Task: estimate the a mean-field microkinetic model on rev-vdW-DF2 (worse than guessing on published processes) result for thermal ALD of Ru on Ru(10-15) from Ru(C6H6)(chd), then H2O (doses: 10 Pa for 2 s then 100 Pa for 10 s, with 5 s purges, chd: 1,3-cyclohexadiene) (remark: this model missed its lab check; every site acts as a step edge in the model; the precursor already loosens a ligand as it lands; the model has no sink for the precursor's carbon, so any that stays limits growth; unlimited, CVD-like growth from an endless supply of gas, with solid C favoured).
Answer: net Ru growth per cycle at 400 °C 65 atoms/nm²

Q: What does a mean-field microkinetic model on rev-vdW-DF2 (worse than guessing on published processes) give for thermal ALD of RuSi on Ru/Si-terminated CsCl-type RuSi(110) from RuH2(PF3)4, then SiHCl3, then H2 (doses: 10 Pa for 2 s then 100 Pa for 10 s then 100 Pa for 10 s, with 5 s purges) (remark: this model missed its lab check; growth from the precursor alone may be false; some by-products' volatility is assumed; unlimited, CVD-like growth from an endless supply of gas, off the film's composition)?
A: The net Ru growth per cycle at 200 °C is 1.3 atoms/nm² and the net Si growth per cycle at 200 °C is 1.9 atoms/nm².